DFT results

| Crystal | Case | Functional | Remark | Result |
|---|---|---|---|---|
| near-interfacial oxygen vacancy in the GeO2/Ge(110) system | 0.6 Å into the amorphous GeO2 from interface 1, at a site bonded to 2 Ge | HISS | one site in one model; one charge is only metastable; the same calculation in HSE06 missed its lab check | thermodynamic transition level ε(+2/+1) relative to the Ge valence band maximum -0.46 eV; thermodynamic transition level ε(+2/0) relative to the Ge valence band maximum -0.58 eV; thermodynamic transition level ε(+1/0) relative to the Ge valence band maximum -0.70 eV |
| Si0.5Ge0.5(100)-2×1 with 1 ML of H (one on every dimer atom) | W atom (in F5W; bonded to 5 F, and to Si of the surface) of the adsorbed product of the step Si-H* + WF6 → Si-WF5* + HF, coverage 0.82 per nm² | r²SCAN ΔSCF on r²SCAN+rVV10 geometries | not checked against measurements; one random arrangement of the alloy; the product may have lower forms; less sure for a transition metal in a compound | W 4f7/2 CLS in the initial-state approximation, relative to W bonded to 6 F in an isolated WF6 molecule -2.07 eV |
| amorphous In-Ga-Zn oxide (In:Ga:Zn = 3:2:1) | In atom (neighbours O at 2.07, 2.17, 2.18 and 2.28 Å; H at 1.75 Å; nearest metal Ga at 3.22 Å; 1.75 Å from the defect) at interstitial H (charge -1; as H on metal; nearest metals In at 1.8 Å, Ga at 2.5 Å, Zn at 2.7 Å, In at 3.0 Å and Ga at 3.1 Å) | DFT (r2SCAN) | such values missed their lab check, which had only other elements; a learned potential made the glass; usually not the lowest form at this charge | C_Q(¹¹⁵In) -433 MHz; EFG tensor asymmetry 0.38 |
| amorphous In-Ga-Zn oxide (In:Ga:Zn = 2:3:1) | In atom (bonded to 5 O; 2.76 Å from the defect) at an O vacancy with one H 2.5 Å away (charge -1; as H on metal; the missing O was bonded to 2 In, 1 Ga and 1 Zn; the metals nearest to the vacant site are In at 1.6 Å, Ga at 1.7 Å, Zn at 2.3 Å, In at 2.6 Å and In at 3.5 Å) | LAK on r²SCAN geometries | such values missed their lab check, which had only other elements; a learned potential made the glass; metals trap two of the electrons, and in HSE06 such forms are almost never as stable as charge +1 | C_Q(¹¹⁵In) 269 MHz |
| amorphous HfO2/amorphous InGa3Zn2O8 heterostructure | O atom (bonded to 3 Hf at 2.10 to 2.12 Å; 1.7 Å into the amorphous HfO2 from the interface) in a stack | HSE06 ΔSCF | atoms' shifts narrowly missed their lab check; one small model of the interface | ΔE_B(O 1s) referenced to the average line position inside the a-HfO2 layer 0.39 eV |
| bare rutile SnO2(110) | ordered monolayer of the phosphonic acid C7H9O3P (R-PO(OH)2 → RPO3H* + H*, R = benzyl, H* on a surface anion) | r²SCAN+rVV10 on rev-vdW-DF2 geometries | this kind of calculation missed its lab check; sensitive to the slab's thickness; at one density or more, not every molecule is bonded to the surface; at one density or more, a proton has passed between the heads, so the equation gives their average form; at one density or more, protons moved, so the layer isn't quite the equation's product | surface density that minimises the energy per adsorbed molecule (2.33, 3.11 and 4.66 compared) 2.33 molecules/nm² |
| near-interfacial oxygen vacancy in the Si4O5N2/Si(001) system | 4.8 Å into the amorphous Si4O5N2 from interface 2, at a site bonded to 2 Si, Fermi level at the VBM of Si, against O2 molecules | HISS | one site in one model; the carrier is trapped on other atoms nearby; its rebonding leaves an atom further out short of a bond; not checked against measurements | defect formation energy E_f for q = +1 6.44 eV |
| clean Ag(111) surface after uptake of 3.5 Br atoms/nm² | 0.86 nm² cell | r²SCAN+rVV10 | from a provisional projection | mean ICOHP of the intact Ag–Ag back bonds before modification, for surface Ag bonded to 1 Br of the added atoms -0.62 eV; ⟨ICOHP⟩ of intact Ag–Ag backbonds, after modification, surface Ag with 1 added Br -0.59 eV |